Computed values

1. cadmium telluride, cadmium vacancy, net spin 1 μB at charge -1 and 0 μB at charge -2: r²SCAN + one-dimensional multiphonon theory with HSE06 coupling (remark: one charge is never the lowest (negative U); from an extrapolated curve; such values missed their lab check badly, and real capture can be far faster) σ$_p$ (direct multiphonon, 300 K, q = -2) 2e-16 cm²
2. V_O–F complex near the interface of SiO$_2$ with Si(001), model 3, 0.3 Å into the Si from interface 1: HSE06 (remark: one site in one model) net spin moment, q = +1 0.00 μ_B, shortest bond length of the F atom, to Si, charge state +1 1.792 angstrom, q$_{IAO}$(F), charge state +1 -0.46 e
3. sapphire (alumina), defect pair of aluminum-site magnesium and aluminum-site yttrium, charge +1, spin 1, about C1 symmetry, nucleus: Al with 6 O at 1.80 to 2.13 Å, 2.13 Å from the atom with the most spin: r²SCAN on HSE06 geometries (remark: the isotropic part lacks core polarization) isotropic ²⁷Al HFCC -11.1 MHz, b(²⁷Al) = (A$_∥$ − A$_{iso}$)/2 -0.21 MHz
4. bare Mo(110) surface, C atom (in C10H9Ni; bonded to H, 2 C and Ni; one of 4 alike) of reacted NiCp2 (split into C10H9Ni (on Mo) and H (on Mo)), coverage 0.89 per nm²: r²SCAN ΔSCF on r²SCAN+rVV10 geometries (remark: not checked against measurements; other products may be lower) shift in C 1s core ionisation energy (binding energy plus adsorbate-free surface work function) relative to carbon attached to 4 H in CH$_4$ gas -2.11 eV, initial-state C 1s binding energy shift (vs. C bound to 4 H in gaseous CH$_4$, work function of the adsorbate-free surface added) 2.09 eV, final-state (FS) term of the C 1s CLS (ref. C bound to 4 H in CH$_4$ gas, adsorbate-free surface WF added) -4.20 eV
5. La$_5$Cu$_4$As$_4$O$_4$Cl$_2$ (No. 139), r2SCAN structure: r2SCAN ballistic conductance per unit area across the (001) plane 0.000467 ×10¹⁵ S/m², ballistic conductance per unit area across the (100) plane 0.175 ×10¹⁵ S/m², ballistic conductance per unit area across the (110) plane 0.154 ×10¹⁵ S/m², ballistic conductance per unit area across the (101) plane 0.174 ×10¹⁵ S/m², ballistic conductance per unit area across the (111) plane 0.153 ×10¹⁵ S/m²
6. amorphous WO3, one Ar atom: r²SCAN on r²SCAN+rVV10 geometries (remark: not checked against measurements; a learned potential made the glass; its cells are open ones, with large voids; in some cells one of the path's saddles is unconfirmed, so the barrier may be too low, or a lower path may be missing, or the top is approximate, as no saddle converged) overall permeation barrier along the optimal minimum-energy path (MEP) through the glass, referenced to the isolated gas species (3-cell median) 0.04 eV
7. EtCp–SiI$_3$ bond scission in adsorbed cyclo[C(CH$_2$CH$_3$)(SiI$_3$)CHCHCHCH] on Co/Si-terminated CoSi$_2$(110) (both fragments adsorbed): r²SCAN+rVV10//rev-vdW-DF2 (remark: the same calculation in rev-vdW-DF2 missed its lab check) transition-state energy relative to the adsorbed reactant 0.40 eV, E$_a$,app (from the gas-phase reactant) -0.91 eV
8. reaction NiCp(NO)* → Ni(cyclo[CCHCHCHCH])(NO)* + H* on Ni/Si-terminated NiSi(111) precovered with 4.3 I per nm², 1.16 nm² cell: r²SCAN+rVV10//rev-vdW-DF2 (remark: the same calculation in rev-vdW-DF2 missed its lab check on clean surfaces' barriers; the barrier may be too high, as the path starts above the reactants' lowest state; the layer rearranges into a higher form than its reference, and a lower one may exist) E$_a$,app (from the gas-phase reactant) -0.25 eV, ΔE$_{TS}$ relative to the clean surface (gas-phase reference for both) 1.34 eV
9. individual Al atom on the (110) surface of Rh: transition-state theory on PBEsol (remark: the same calculation in r2SCAN+rVV10 missed its lab check on barriers) adatom hop rate per path along the easy diffusion direction at 25 °C 3.9e+07 s⁻¹, adatom hop rate per path along the easy diffusion direction at 100 °C 3.8e+08 s⁻¹, adatom hop rate per path along the easy diffusion direction at 250 °C 5e+09 s⁻¹, adatom hop rate per path along the easy diffusion direction at 400 °C 2.1e+10 s⁻¹
10. densified form of amorphous SiO$_2$, reaction Si-O + HCl → Si-Cl + H-O of one molecule with one Si-O bond, at one 1.62 Å bond picked as typical, with the attacked Si bonded to 4 O, and the leaving O to 2 Si at an angle of 137° to the bond: r²SCAN on r²SCAN+rVV10 geometries (remark: barely checked against measurements; the glass is a bond-switching model; probably about 0.2 eV too low, to judge by coupled cluster on molecules; the highest of 2 saddles) barrier height ΔE‡ relative to the infinitely separated molecule and glass 2.93 eV, energy barrier relative to the most stable pre-reaction complex at the bond 1.24 eV
11. an O vacancy near the interface of amorphous HfO2 on amorphous In2O3, 5.0 Å into the amorphous In2O3 from interface 1, at a site bonded to 4 In, Fermi level at the VBM of amorphous In2O3, against O2 molecules: HISS (remark: one site in one model; the defect moves or rebonds away from this site; not converged with the cell's size; a lower structure may be missing; not checked against measurements) formation energy, charge state +2 -4.49 eV
12. the reaction Al(EtCp)Cl* → AlCl* + (EtCp)* on Al-terminated Ni2Al3(10-11): rev-vdW-DF2 (remark: this method missed its lab check; DFT didn't follow the whole path) transition-state energy relative to the adsorbed reactant 0.60 eV
13. Ca-Zr co-doped h-BN-like AlN (8.33% Ca, 8.33% Zr of cation sites), constrained to be planar, clamped to the wurtzite phase's (0001) plane at -2% biaxial strain, one quasi-random Al40Ca4Zr4N48 cell: HSE06 on r²SCAN+rVV10 geometries (remark: not checked against measurements) energy relative to the wurtzite film 500.2 meV per formula unit
14. amorphous indium-zinc oxide (1:1 In:Zn), In atom (with a share of the trapped electrons; neighbours O at 2.23, 2.27, 2.29 and 2.31 Å; nearest metal Zn at 2.93 Å; 1.93 Å from the defect) at an O vacancy with one H 2.3 Å away (charge -1; as H on metal; the missing O was bonded to 1 In and 3 Zn; the metals nearest to the vacant site are In at 1.9 Å, Zn at 2.0 Å, Zn at 2.2 Å, Zn at 2.2 Å and In at 3.0 Å): HSE06 on r²SCAN geometries (remark: such values missed their lab check, which had only other elements; a learned potential made the glass; it may ionize in a larger cell; metals trap two of the electrons, and in HSE06 such forms are almost never as stable as charge +1) ¹¹⁵In nuclear quadrupole coupling constant (C_Q) -178 MHz, EFG asymmetry parameter η 0.28
15. 4H-silicon carbide (No. 186), silicon-site cobalt, 4H polytype, charge +1, on the Si site with 4 C at 1.89 to 1.90 Å, atom: Si with 4 C at 1.87 to 1.91 Å, 3.1 Å from the defect: HSE06 ΔSCF on r²SCAN geometries (remark: such values missed their lab check; the frozen core may make Si's shifts 10 to 20% too large) ΔE$_B$(Si 2p) relative to the same site in the perfect lattice 0.40 eV, Si 2p binding energy minus its site-averaged value in the defect-free lattice 0.42 eV
16. 2×2 Al adatom structure of clean AlN(000$\bar{1}$), reaction N2H4(g) → NH2* + NH2* (dissociative adsorption; NH2 goes to the Al adatom and NH2 to the N rest atom) at an adatom and the nearest rest atom (bare Al and bare N), 1.00 nm² cell: transition-state theory on RPBE//r²SCAN+rVV10 (remark: r2SCAN+rVV10 missed its lab check on barriers) base-10 logarithm of the per-site rate (s⁻¹, per free site) of barrier crossing from the gas at 1 Torr and 1100 °C 3.1, base-10 logarithm of the per-site rate (s⁻¹, per free site) of barrier crossing from the gas at 1 Torr and 1350 °C 3.0, base-10 logarithm of the per-site rate (s⁻¹, per free site) of barrier crossing from the gas at 1 Torr and 1600 °C 2.9, log10 k (s⁻¹) for barrier crossing from the adsorbed state, 1100 °C 8.4, log10 k (s⁻¹) for barrier crossing from the adsorbed state, 1350 °C 9.1, log10 k (s⁻¹) for barrier crossing from the adsorbed state, 1600 °C 9.5
17. the aqueous cleavage of the Si-C bond of Si(OH)3-CH3 (a cluster model of a low-k organosilicate) by F⁻, 1 further explicit water, etchant at 1 mol/L, associative path: ωB97M-V/SMD//B3LYP-D4 (remark: this method missed its lab check; B3LYP-D4 and ωB97M-V disagree, so the saddle may be misplaced; with so few waters the barrier may be far off) free energy of activation ΔG$_{act}$ (25 °C, max. rise from reactants or any prior minimum) 134.8 kJ mol⁻¹, log10 of the reaction rate per bond in 1/s from the Eyring equation at 25 °C with 1 M etchant -10.8, Eyring log(k$_2$/M⁻¹ s⁻¹) per bond at 25 °C and infinite dilution -9.0
18. C (Fd-3m), W on C's site, charge +2, W relaxed off the site, no free-carrier scattering, 1e20 defects/cm³, 300 K, relaxation-time approximation: PBEsol (partly with r²SCAN force constants) + T-matrix and Boltzmann transport (remark: the same calculation in r2SCAN missed its lab check on dopants that give free carriers; from a small supercell, whose images affect the defect strongly) phonon frequency at 50% thermal conductivity accumulation 12 THz, cutoff phonon mean free path for 50% accumulation of κ$_{lat}$ 93 nm
19. silicon, defect pair of substitutional gold and substitutional tin, charge +1, spin 1, about C3v symmetry, nucleus: Si with 3 Si at 2.34 to 2.36 Å and 1 Au at 2.42 Å, 2.42 Å from the atom with the most spin, mean of 3 alike: r²SCAN on HSE06 geometries (remark: the ground state is unsure) Voronoi spin population of the atom 0.231 electrons
20. the gas-phase ligand exchange SiH(CH3)3 + SiH4 → SiH2(CH3)2 + SiH3CH3: transition-state theory with Eckart tunneling on PBE0-D3(BJ)//ωB97X-D3(BJ) (remark: not checked against measurements) log₁₀ of the rate coefficient in cm³ molecule⁻¹ s⁻¹ at 100 °C in the high-pressure limit -51.9, log₁₀ of the rate coefficient in cm³ molecule⁻¹ s⁻¹ at 200 °C in the high-pressure limit -43.8, log₁₀ of the rate coefficient in cm³ molecule⁻¹ s⁻¹ at 300 °C in the high-pressure limit -38.4, log₁₀ of the rate coefficient in cm³ molecule⁻¹ s⁻¹ at 400 °C in the high-pressure limit -34.7
21. Mo_Ge-doped rutile-type GeO$_2$ (P42/mnm) at 2.08% Ge-site occupancy (7.5×10^20 cm^-3), periodic array of neutral dopants, at the undoped r2SCAN lattice, no spin-orbit coupling: TASK on r²SCAN geometries (remark: not checked against measurements) dopant scattering strength for electrons 1.07 eV from the band edge at scattering vector 0.62 Å⁻¹, as rms matrix element times cell volume 35 eV Å³
22. amorphous In-Ga-Zn oxide (In:Ga:Zn = 4:1:1), O atom (neighbours Zn at 1.95 Å (which has 5 O), In at 2.17 Å (5 O), In at 2.20 Å (5 O), In at 2.29 Å (7 O); 2.58 Å from the defect) at interstitial H (charge -1; as H on metal; nearest metals Zn at 1.7 Å, In at 1.9 Å, In at 3.1 Å, Zn at 3.2 Å and In at 3.2 Å): HSE06 ΔSCF on r²SCAN geometries (remark: not checked against measurements; a learned potential made the glass; usually not the lowest form at this charge; without the cell's charged background, about 0.2 eV higher per unit of positive charge) O 1s core-level shift (CLS) from the mean O binding energy in the pristine film -0.68 eV
23. amorphous In-Ga-Zn oxide (In:Ga:Zn = 1:2:1), Zn atom (neighbours O at 1.90, 1.93 and 2.01 Å; nearest metal Ga at 3.18 Å; 2.15 Å from the defect) at an O vacancy holding one H (charge 0; as H on metal; the missing O was bonded to 1 In, 1 Ga and 1 Zn; nearest metals Ga at 1.8 Å, Zn at 2.2 Å, In at 2.5 Å, Zn at 3.2 Å and Ga at 3.2 Å): LAK on r²SCAN geometries (remark: not checked against measurements; a learned potential made the glass; the isotropic part lacks core polarization; this form is never the stable one in HSE06) isotropic value of the ⁶⁷Zn hyperfine A tensor 28.8 MHz, zinc-67 principal hyperfine parameter A of smallest magnitude 23.9 MHz, ⁶⁷Zn hyperfine coupling A$_{yy}$ (intermediate-magnitude principal value) 26.7 MHz, principal ⁶⁷Zn HFCC (largest in magnitude) 36.0 MHz
24. the gas-phase insertion B(CH3)3 + SiCl2 → CH3B(CH3)SiCl2CH3: ωB97X-D3(BJ) separation in the product of the boron and carbon atoms whose bond was cleaved 3.33 angstrom, residual B···C Mayer bond order in the product after cleavage of that bond 0.00, r(B–Si) for the bond formed in the product 2.02 angstrom, MBO(B–Si) for the new bond in the product 0.90, r(Si–C) for the bond formed in the product 1.85 angstrom, MBO(Si–C) for the new bond in the product 1.17
25. SiO$_2$ on polar-face Al$_{0.25}$Ga$_{0.75}$N, N atom (bonded to 1 Al at 1.88 Å and 3 Ga at 1.92 to 1.95 Å; 3.4 Å from the defect's centre; 3.9 Å into the Al0.25Ga0.75N from the interface at the metal face (0001) of Al0.25Ga0.75N) at a Ga dangling bond (backed by three N) with Si in place of the Ga (charge 0; 0.5 Å into the Al0.25Ga0.75N from the interface at the metal face (0001) of Al0.25Ga0.75N) in a stack: HSE06 (remark: one small model of the interface) IAO partial charge on N in the ground state -0.92 e
26. InAs (F-43m) with P on 3.12% of the As sites (5.6×10²⁰ cm⁻³), periodic array of neutral dopants, at the undoped r2SCAN+rVV10 lattice, no spin-orbit coupling: TASK on r²SCAN geometries (remark: not checked against measurements) zone-folding-corrected conduction-band group velocity relative to the undoped band's, at the Fermi level that one electron per dopant would give 0.99, Bloch spectral weight of the unfolded CB where E$_F$ would lie if each dopant donated one electron 100 %, P-projected weight of the conduction band at the E$_F$ expected for one electron per dopant 1.5 %, contribution of the replaced host atom to the conduction band before doping, at the Fermi level for one electron per dopant 1.3 %
27. monoclinic HfO2 (P21/c), S on O's site next to Sc on Hf's site, in its lowest form at each charge: HSE06 (remark: not checked against measurements) ΔE$_f$ (q = +3, E$_F$ = E$_{VBM}$) at a hydrostatic volume change ΔV/V$_0$ = -1.5% 92 meV, ΔE$_f$ (q = +3, E$_F$ = E$_{VBM}$) at a hydrostatic volume change ΔV/V$_0$ = +1.5% -156 meV, ΔE$_{form}$ (-2% biaxial strain, (001) plane, q = +3, E$_F$ at VBM) 288 meV, ΔE$_{form}$ (+2% biaxial strain, (001) plane, q = +3, E$_F$ at VBM) -522 meV, ΔE$_f$ (q = +3, E$_F$ = E$_{VBM}$) at -1% strain under uniaxial stress along [100] -23 meV, ΔE$_f$ (q = +3, E$_F$ = E$_{VBM}$) at +1% strain under uniaxial stress along [100] 5 meV
28. amorphous gallium-zinc oxide (5:1 Ga:Zn), Zn atom (neighbours O at 1.88, 1.91 and 2.03 Å; nearest metal Ga at 3.14 Å; 2.59 Å from the defect) at an O vacancy (charge +2; the missing O was bonded to 2 Ga and 1 Zn; nearest metals Ga at 2.1 Å, Ga at 2.5 Å, Zn at 2.6 Å, Ga at 2.9 Å and Ga at 3.3 Å): r2SCAN (remark: not checked against measurements; a learned potential made the glass; includes a lasting rearrangement of the glass; without the cell's charged background, about 0.2 eV higher per unit of positive charge; with the core hole its sign may differ) initial-state Zn 1s core-level binding energy shift relative to the Zn average in the defect-free film 0.81 eV, Zn 1s binding energy shift in the initial-state approximation, relative to the same atom without the defect 0.54 eV
29. F solute at the fcc Ir Σ3 (111)[1$\bar{1}$0] STGB (coherent twin), substituting for Ir, 5.21 solute atoms per nm²: r2SCAN minimum F-Ir internuclear distance 2.50 angstrom, Bader charge on the fluorine solute -0.68 e, grain boundary expansion relative to the clean boundary, measured along the boundary normal -0.07 angstrom
30. the transition state of the gas-phase abstraction Rh(C2H4)2(acac) + Br → Rh(CH3C(O)CHC(CH2)O)(C2H4)2 + HBr, doublet path; acac: acetylacetonate: ωB97X-D3(BJ) r(C–H) for the bond being broken 1.51 angstrom, Mayer bond order for the C-H bond being cleaved 0.33, incipient Br–H bond distance 1.55 angstrom, Br–H Mayer bond order (forming bond) 0.70
31. initially clean a-InGaZnO$_4$ carrying 0.9 HBr per square nanometre, recoil ejection of Br from the surface, kick along the outward normal to the Br atom, which has 2 Br-Zn bonds to the surface and is outermost, 1.16 nm² cell at 0 K: r2SCAN (remark: a learned potential made the glass) mean Br-Zn bond length between it and the substrate before the kick 2.49 angstrom, q(Br) of the kicked atom (Bader partitioning, before recoil) -0.55 e, average QTAIM charge of the Zn atoms directly bonded to it before the impulse 1.24 e
32. amorphous In-Ga oxide (In:Ga = 2:1), In atom (bonded to 6 O; 3.45 Å from the defect) at interstitial H (charge -1; as H on metal; nearest metals Ga at 1.6 Å, In at 2.1 Å, In at 2.6 Å, In at 3.2 Å and In at 3.5 Å): r2SCAN (remark: not checked against measurements; a learned potential made the glass; usually not the lowest form at this charge; without the cell's charged background, about 0.2 eV higher per unit of positive charge; with the core hole its sign may differ) initial-state In 1s core-level binding energy shift relative to the In average in the defect-free film -0.12 eV, In 1s binding energy shift in the initial-state approximation, relative to the same atom without the defect 0.00 eV